Calculated properties

the reaction Ru(C2H4)F4* → RuF4* + C2H4* on Ru(0001) by r2SCAN+rVV10//rev-vdW-DF2 (remark: this method puts whole depositions too far uphill) => reaction energy for separately adsorbed reactants and products -0.29 eV
Mo–(CH3)3CN bond cleavage in Mo((CH3)3CN)Cl2*, yielding MoCl2* and (CH3)3CN*, on Mo(110) by RPBE//rev-vdW-DF2 (remark: this method puts whole depositions too far uphill; a bond is so stretched that an adsorbate may be little more than its pieces) => reaction energy for separately adsorbed reactants and products -1.17 eV